Calculated properties

compound & symmetry & case & method & remark & result & experiment \\
\hline
WMo & Cmmm & (010) surface, 6.7 Å film & PW91 & doubtful & DOS within ~0.2 eV of EF 0.917 states/eV per atom & - \\
Al3InSb3N & R3m & - & MACE-MPA-0 (machine-learned potential) & - & formation energy -0.17 eV atom⁻¹ & - \\
In3P2As & P3m1 & (11-20) face, 8.5 Å slab & PBE & - & surface energy 0.52 J/m² & - \\
MoAs2 & I4/mmm & (100) surface, 6.7 Å film & MACE-MPA-0 (machine-learned potential) & - & surface energy 0.75 J/m² & - \\
FeRbS2 & C2/c & (001) face, 7.2 Å slab & PBEsol & - & surface energy 0.56 J/m² & - \\
ordered Mg0.25Cd0.75S & Amm2 & neutral interstitial magnesium, 32 atoms/cell & PBE & - & greatest distance moved by any host atom 1.376 Å & - \\
Ga3P2As & Imm2 & (100) surface, 5.8 Å film & PBEsol+D3 & doubtful: it includes the strain energy of another functional's geometry & surface energy 1.06 J/m² & - \\
ScInN2 & C2/m & (100) surface, 6.9 Å film & PBE & - & electron affinity 2.71 eV & - \\
AlGaIn2P4 & Cm & neutral phosphorus-on-gallium antisite defect (site 1 of 2), 32-atom supercell, elemental reference states & PBE & doubtful: it includes the strain energy of another functional's geometry & E_f 2.45 eV & - \\
ordered Hf0.5Zr0.5O2 & P21 & (100) face, 15.1 Å slab & PBEsol & - & electron affinity 3.64 eV & - \\
Bi2Te3-type In2Te3 & R-3m & two-dimensional structure, number of layers: 2 & PBE+D3(BJ) & doubtful & DOS within ~0.2 eV of EF 0.346 states/eV per atom & - \\
Ni & - & (111) face, 8.0 Å slab & PW91 & - & electron work function 5.12 eV & work function 5.3 eV ((111) face) \\
monoclinic HfO2 & P21/c & nitrogen replacing oxygen (4-fold site), x_N = 6.25% & HSE06@PBE & - & theoretical largest gap near EF 3.395 eV; theoretical energy gap between occupied and unoccupied states 1.915 eV; total magnetic moment per cell 1 μ_B; maximum site-projected spin moment 0.231 μ_B & undoped HfO2 (monoclinic, P21/c): band gap 5.8 eV \\
Ru3Mo & Fm-3m & - & PBE & - & mass per unit volume 11.27 g cm⁻³; mean nearest-neighbor separation 2.673 Å; lattice parameter along the a axis 6.173 Å; mean nearest-neighbour (NN) distance of molybdenum for a coordination number of 8 2.673 Å; mean nearest-neighbour (NN) distance of ruthenium for a coordination number of 8 2.673 Å & - \\
rock-salt RbBr & Fm-3m & (001) face, 17.0 Å slab & HSE06 & - & E_vac − E_VBM 6.61 eV & - \\
ordered Ge1.5Si1.5N4 & P-6 & neutral interstitial nitrogen, 28-atom supercell, elemental reference states & r2SCAN & doubtful: it includes the strain energy of another functional's geometry & E_f 5.20 eV & - \\